DFT results

WSiC2 (#156), point defect B_{C} (next to 4 Si), substituted fraction x = 1/16 by GGA-PBEsol => D(E) averaged from about 0.4 eV below to about 0.4 eV above E_F 0.284 states/eV per atom
IrCu6Al (P4/mmm) by GGA-PBE => D(E) averaged from about 0.4 eV below to about 0.4 eV above E_F 0.358 states/eV per atom